First-principles data

Task: estimate the MACE-MPA-0 (machine-learned potential) result for δ-HfN(001) surface (film 9.1 angstroms in thickness).
Answer: E_surf 1.36 J m⁻²

Task: estimate the LDA result for monoclinic Ni2Au(100) surface [C2/m, No. 12] (film 6.5 angstroms in thickness) (remark: doubtful: it includes the strain energy of another functional's geometry).
Answer: E_surf 1.76 J m⁻²

Task: estimate the r2SCAN+rVV10 result for tetragonal KAlF4(100) surface [I-4m2, No. 119] (film 7.3 angstroms in thickness).
Answer: E_surf 0.28 J m⁻²

Q: What does PBE give for the (11-20) surface of Ga2NP [R3m] (7.1 Å film)?
A: The E_surf is 0.44 J m⁻².